Q: What does r2SCAN+rVV10 give for tetragonal P42/nmc HfO2 co-doped with Sc on 3.12% of cation sites and F on 1.56% of anion sites (zero pressure, one Hf31ScO63F SQS)?
A: The effective coordination number of Sc is 6.1, the mean bond length of Sc is 2.118 Å, the effective coordination number of Hf is 6.6, the mean bond length of Hf is 2.138 Å, the effective coordination number of O is 3.3 and the mean bond length of O is 2.137 Å.

Task: estimate the r2SCAN+rVV10 result for tetragonal P42/nmc HfO2 co-doped with Sc on 6.25% of cation sites and F on 3.12% of anion sites (zero pressure, one Hf30Sc2O62F2 SQS).
Answer: effective coordination number of Sc 6.2, mean bond length of Sc 2.109 Å, effective coordination number of Hf 6.6, mean bond length of Hf 2.133 Å, effective coordination number of O 3.3 and mean bond length of O 2.132 Å

Q: What does r2SCAN+rVV10 give for vacancy-compensated Sc-doped Pca2₁ HfO2, Sc on 6.25% of cation sites and vacancies on 1.56% of O sites ((111) film, biaxial strain ε = -3%, one quasi-random cation arrangement in a Hf30Sc2O63 cell)?
A: The effective coordination number of Sc is 6.3, the mean bond length of Sc is 2.112 Å, the effective coordination number of Hf is 6.7, the mean bond length of Hf is 2.106 Å, the effective coordination number of O is 3.4 and the mean bond length of O is 2.105 Å.

Task: estimate the r2SCAN+rVV10 result for perovskite-structured PrScO3 (unstressed Pnma phase) (remark: not checked against measurements).
Answer: effective coordination number of Sc 6, largest displacement of Sc from its ideal site 0.00 Å and largest displacement of O from its ideal site 0.61 Å

Task: estimate the r2SCAN+rVV10 result for tetragonal (P42/nmc) HfO2 co-doped with 3.12 at.% Sc and 3.12 at.% Nb (cation basis) (zero pressure, one Hf30ScNbO64 SQS).
Answer: effective coordination number of Sc 6.4, mean bond length of Sc 2.161 Å, effective coordination number of Hf 6.6, mean bond length of Hf 2.137 Å, effective coordination number of Nb 4.3 and mean bond length of Nb 1.925 Å

Task: estimate the r2SCAN+rVV10 result for wurtzite AlN with Sc on 33.3% of the cation sites, with the dopants filling adjacent basal planes in turn (stress-free, Al32Sc16N48 cell).
Answer: effective coordination number of Sc 3.9, mean bond length of Sc 2.040 Å, effective coordination number of Al 4.0, mean bond length of Al 1.921 Å, effective coordination number of N 3.9 and mean bond length of N 1.953 Å

Task: estimate the r2SCAN+rVV10 result for tetragonal (P42/nmc) Hf0.5Zr0.5O2 with Gd on 6.25% of the cation sites, Sc on 6.25% of the cation sites and compensating vacancies on 3.12% of the O sites (stress-free, one quasi-random Hf14Zr14Gd2Sc2O62 cell).
Answer: effective coordination number of Sc 6.4, mean bond length of Sc 2.143 Å, effective coordination number of O 3.5 and mean bond length of O 2.156 Å

Q: What does r2SCAN+rVV10 give for polar orthorhombic Hf0.5Zr0.5O2 whose cation sites are 6.25% Al and 6.25% Sc, with 3.12% of the O sites vacant to compensate (zero pressure, one Hf14Zr14Al2Sc2O62 SQS) (remark: a more distorted form of the stress-free polar phase is lower)?
A: The effective coordination number of Sc is 5.6, the mean bond length of Sc is 2.110 Å, the effective coordination number of O is 3.3 and the mean bond length of O is 2.111 Å.

Q: What does r2SCAN+rVV10 give for t-phase HfO2 (P42/nmc) with 18.8% Sc (cation-site basis) and 4.69% compensating O vacancies (O-site basis) (zero pressure, one Hf26Sc6O61 SQS) (remark: the tetragonal cell is distorted, and is tetragonal only on average; nearer to cubic than to tetragonal)?
A: The effective coordination number of Sc is 6.4, the mean bond length of Sc is 2.156 Å, the effective coordination number of Hf is 6.8, the mean bond length of Hf is 2.133 Å, the effective coordination number of O is 3.6 and the mean bond length of O is 2.140 Å.

Q: What does r2SCAN+rVV10 give for P42/nmc Hf0.5Zr0.5O2 containing 6.25 cation% Sc, compensating O vacancies on 1.56% and further uncompensated O vacancies on 1.56% of the O sites (zero pressure, one Hf15Zr15Sc2O62 SQS)?
A: The effective coordination number of Sc is 6.3, the mean bond length of Sc is 2.154 Å, the effective coordination number of Hf is 6.6, the mean bond length of Hf is 2.130 Å, the effective coordination number of Zr is 6.6 and the mean bond length of Zr is 2.157 Å.

Q: What does r2SCAN+rVV10 give for vacancy-compensated Sc-doped Pca2₁ Hf0.5Zr0.5O2, Sc on 6.25% of cation sites and vacancies on 1.56% of O sites ((001) film, biaxial strain ε = +2%, one quasi-random cation arrangement in a Hf15Zr15Sc2O63 cell)?
A: The effective coordination number of Sc is 6.0, the mean bond length of Sc is 2.147 Å, the effective coordination number of Hf is 6.6, the mean bond length of Hf is 2.141 Å, the effective coordination number of Zr is 6.5 and the mean bond length of Zr is 2.153 Å.

Q: What does r2SCAN+rVV10 give for polar orthorhombic (Pca21) ZrO2 with Sc on 6.25% of the cation sites and Mo on 3.12% of the cation sites (stress-free, one quasi-random Zr29Sc2MoO64 cell)?
A: The effective coordination number of Sc is 6.4, the mean bond length of Sc is 2.149 Å, the effective coordination number of Zr is 6.7, the mean bond length of Zr is 2.143 Å, the effective coordination number of Mo is 5.8 and the mean bond length of Mo is 1.946 Å.

Task: estimate the r2SCAN+rVV10 result for antipolar orthorhombic (Pbca) Hf0.5Zr0.5O2 with Sc on 3.12% of the cation sites and Ta on 3.12% of the cation sites (stress-free, one quasi-random Hf15Zr15ScTaO64 cell).
Answer: effective coordination number of Sc 6.8, mean bond length of Sc 2.167 Å, effective coordination number of Hf 6.9, mean bond length of Hf 2.135 Å, effective coordination number of Zr 6.8 and mean bond length of Zr 2.146 Å

Q: What does r2SCAN+rVV10 give for t-phase HfO2 (P42/nmc) with 12.5% Sc (cation-site basis) and 3.12% compensating O vacancies (O-site basis) (coherent with the (001) plane of the polar phase at -2% biaxial strain, in its own most stable orientation, one SQS supercell (Hf28Sc4O62)) (remark: the tetragonal cell is distorted, and is tetragonal only on average)?
A: The effective coordination number of Sc is 5.8, the mean bond length of Sc is 2.114 Å, the effective coordination number of Hf is 6.8, the mean bond length of Hf is 2.133 Å, the effective coordination number of O is 3.5 and the mean bond length of O is 2.132 Å.

Task: estimate the r2SCAN+rVV10 result for rutile TiO2 with 2 Sc for Ti and 1 O vacancy in 8 formula units (lowest arrangement found, (101) film clamped to the lattice of SnO2, space group P1) (remark: not checked against measurements).
Answer: effective coordination number of Sc 5.9, largest displacement of Sc from its ideal site 0.13 Å and largest displacement of O from its ideal site 0.17 Å

Q: What does r2SCAN+rVV10 give for polar orthorhombic (Pca21) ZrO2 with Sc on 12.5% of the cation sites and Nb on 12.5% of the cation sites (zero pressure, one Zr24Sc4Nb4O64 SQS)?
A: The effective coordination number of Sc is 6.6, the mean bond length of Sc is 2.155 Å, the effective coordination number of Zr is 6.7, the mean bond length of Zr is 2.141 Å, the effective coordination number of Nb is 6.4 and the mean bond length of Nb is 2.038 Å.

Task: estimate the r2SCAN+rVV10 result for layered hexagonal (held flat) AlN with Sc on 41.7% of the cation sites, with the dopants filling adjacent basal planes in turn (stress-free, Al28Sc20N48 cell).
Answer: effective coordination number of Sc 4.7, mean bond length of Sc 2.089 Å, effective coordination number of Al 4.8, mean bond length of Al 2.009 Å, effective coordination number of N 4.7 and mean bond length of N 2.039 Å

Q: What does r2SCAN+rVV10 give for (Sc, F)-codoped ZrO2 in the antipolar Pbca structure (12.5% cation and 6.25% anion substitution, respectively) (zero pressure, one Zr28Sc4O60F4 SQS)?
A: The effective coordination number of Sc is 6.9, the mean bond length of Sc is 2.151 Å, the effective coordination number of Zr is 6.8, the mean bond length of Zr is 2.145 Å, the effective coordination number of O is 3.5 and the mean bond length of O is 2.141 Å.

Task: estimate the r2SCAN+rVV10 result for antipolar orthorhombic (Pbca) HfO2 with Sc on 6.25% of cation sites, compensating vacancies on 1.56% and uncompensated vacancies on 1.56% of O sites (zero pressure, one Hf30Sc2O62 SQS).
Answer: effective coordination number of Sc 5.9, mean bond length of Sc 2.127 Å, effective coordination number of Hf 6.7, mean bond length of Hf 2.129 Å, effective coordination number of O 3.4 and mean bond length of O 2.128 Å

Q: What does r2SCAN+rVV10 give for antipolar orthorhombic Pbca HfO2 with cation fractions of 12.5% scandium and 12.5% tantalum (zero pressure, one Hf24Sc4Ta4O64 SQS)?
A: The effective coordination number of Sc is 6.7, the mean bond length of Sc is 2.157 Å, the effective coordination number of Hf is 6.8, the mean bond length of Hf is 2.130 Å, the effective coordination number of Ta is 6.7 and the mean bond length of Ta is 2.047 Å.

Task: estimate the r2SCAN+rVV10 result for the non-polar Pbcn phase of Hf0.5Zr0.5O2 with 6.25% of the cations replaced by Sc and 6.25% by Ta (zero pressure, one Hf14Zr14Sc2Ta2O64 SQS).
Answer: effective coordination number of Sc 5.9, mean bond length of Sc 2.107 Å, effective coordination number of Hf 5.8, mean bond length of Hf 2.079 Å, effective coordination number of Zr 5.8 and mean bond length of Zr 2.094 Å

Q: What does r2SCAN+rVV10 give for cation–anion codoped Pca2₁ ZrO2 (Sc on 3.12% of cation sites, F on 1.56% of anion sites) (zero pressure, one Zr31ScO63F SQS)?
A: The effective coordination number of Sc is 6.9, the mean bond length of Sc is 2.148 Å, the effective coordination number of Zr is 6.7, the mean bond length of Zr is 2.146 Å, the effective coordination number of O is 3.4 and the mean bond length of O is 2.144 Å.

Task: estimate the r2SCAN+rVV10 result for vacancy-compensated Sc-doped Pca2₁ ZrO2, Sc on 6.25% of cation sites and vacancies on 1.56% of O sites ((001) film, biaxial strain ε = -2%, one quasi-random cation arrangement in a Zr30Sc2O63 cell).
Answer: effective coordination number of Sc 6.3, mean bond length of Sc 2.122 Å, effective coordination number of Zr 6.7, mean bond length of Zr 2.127 Å, effective coordination number of O 3.4 and mean bond length of O 2.125 Å

Q: What does r2SCAN+rVV10 give for polar orthorhombic (Pca21) ZrO2 with Sc on 3.12% of the cation sites and Ta on 3.12% of the cation sites (zero pressure, one Zr30ScTaO64 SQS)?
A: The effective coordination number of Sc is 6.7, the mean bond length of Sc is 2.164 Å, the effective coordination number of Zr is 6.7, the mean bond length of Zr is 2.145 Å, the effective coordination number of Ta is 6.6 and the mean bond length of Ta is 2.045 Å.

Q: What does r2SCAN+rVV10 give for scandium-doped ZrO2, antipolar orthorhombic phase (Pbca), 18.8% of cation sites doped, 4.69% of oxygen sites vacant as compensation (zero pressure, one Zr26Sc6O61 SQS)?
A: The effective coordination number of Sc is 6.2, the mean bond length of Sc is 2.145 Å, the effective coordination number of Zr is 6.6, the mean bond length of Zr is 2.141 Å, the effective coordination number of O is 3.5 and the mean bond length of O is 2.143 Å.

Q: What does r2SCAN+rVV10 give for antipolar orthorhombic (Pbca) HfO2 with Sc on 3.12% of the cation sites and Ta on 3.12% of the cation sites (stress-free, one quasi-random Hf30ScTaO64 cell)?
A: The effective coordination number of Sc is 6.8, the mean bond length of Sc is 2.165 Å, the effective coordination number of Hf is 6.8, the mean bond length of Hf is 2.133 Å, the effective coordination number of Ta is 6.8 and the mean bond length of Ta is 2.050 Å.

Task: estimate the r2SCAN+rVV10 result for polar orthorhombic Hf0.5Zr0.5O2 whose cation sites are 6.25% La and 6.25% Sc, with 3.12% of the O sites vacant to compensate (zero pressure, one Hf14Zr14La2Sc2O62 SQS) (remark: the polar phase is strongly distorted).
Answer: effective coordination number of Sc 6.4, mean bond length of Sc 2.154 Å, effective coordination number of O 3.3 and mean bond length of O 2.144 Å

Task: estimate the r2SCAN+rVV10 result for anatase TiO2 with 2 Sc for Ti and 1 W for Ti in 8 formula units (lowest arrangement found, stress-free, space group Cm) (remark: not checked against measurements).
Answer: effective coordination number of Sc 5.9, largest displacement of Sc from its ideal site 0.08 Å, mean bond length of W 1.904 Å, shortest bond of W 1.866 Å, effective coordination number of W 5.8 and largest displacement of W from its ideal site 0.04 Å

Q: What does r2SCAN+rVV10 give for scandium-doped Hf0.5Zr0.5O2, monoclinic P21/c polymorph, 12.5% cation-site substitution, 3.12% of O sites vacant as compensation (zero pressure, one Hf14Zr14Sc4O62 SQS)?
A: The effective coordination number of Sc is 6.2, the mean bond length of Sc is 2.122 Å, the effective coordination number of Hf is 6.5, the mean bond length of Hf is 2.118 Å, the effective coordination number of Zr is 6.6 and the mean bond length of Zr is 2.135 Å.

Task: estimate the r2SCAN+rVV10 result for scandium-doped monoclinic HfO2, S.G. P21/c, 6.25% cation-site doping, O-site vacancies 1.56% compensating and 3.12% uncompensated (zero pressure, one Hf30Sc2O61 SQS).
Answer: effective coordination number of Sc 6.1, mean bond length of Sc 2.122 Å, effective coordination number of Hf 6.5, mean bond length of Hf 2.121 Å, effective coordination number of O 3.4 and mean bond length of O 2.122 Å

Q: What does r2SCAN+rVV10 give for t-phase HfO2 (P42/nmc) with 12.5% Sc (cation-site basis) and 3.12% compensating O vacancies (O-site basis) (zero pressure, one Hf28Sc4O62 SQS) (remark: the tetragonal cell is distorted, and is tetragonal only on average)?
A: The effective coordination number of Sc is 5.8, the mean bond length of Sc is 2.123 Å, the effective coordination number of Hf is 6.8, the mean bond length of Hf is 2.139 Å, the effective coordination number of O is 3.5 and the mean bond length of O is 2.139 Å.

Q: What does r2SCAN+rVV10 give for tetragonal (P42/nmc) ZrO2 co-doped with 6.25 at.% Sc and 6.25 at.% Ta (cation basis) (zero pressure, one Zr28Sc2Ta2O64 SQS)?
A: The effective coordination number of Sc is 6.3, the mean bond length of Sc is 2.158 Å, the effective coordination number of Zr is 6.6, the mean bond length of Zr is 2.150 Å, the effective coordination number of Ta is 5.4 and the mean bond length of Ta is 1.994 Å.